## Ta4MoSi3C8 [P3m1], N substituting for C (site 4 of 8), 1 in 24
PBEsol+DMFT results
max. long-lived d moment (PM state): 0.377 μB
largest instantaneous d-shell magnetic moment: 1.805 μB